r2SCAN run on LiAg2Cd(110) surface (Fm-3m, cubic), 9.1 Å slab (remark: doubtful) finished: electronic density of states near the Fermi level (within about 0.2 eV) = 0.396 states/eV per atom